Simulation summary

## LaH(CN2) (P21/m, no. 11)
PBEsol, on the structure from r2SCAN+rVV10, of the electrons alone results
n_PBEsol: 2.286
PBEsol birefringence: 0.622

## ThV2O7 (P63/mmc)
PBEsol, on the structure from r2SCAN+U, of the electrons alone results
n_PBEsol: 1.823
PBEsol birefringence: 0.039

## WTl3O3F3 (P21, no. 4)
PBEsol, on the structure from r2SCAN+rVV10, of the electrons alone results
n_PBEsol: 2.088
PBEsol birefringence: 0.158

## CrHg3O6 (P-1, no. 2)
PBEsol, on the structure from r2SCAN+rVV10, of the electrons alone results
n_PBEsol: 2.457
PBEsol birefringence: 0.323

## HgPtC2N2 (Pmn21, no. 31)
PBEsol, on the structure from r2SCAN+rVV10, of the electrons alone, at long wavelengths results
n_PBEsol: 2.777
PBEsol birefringence: 0.914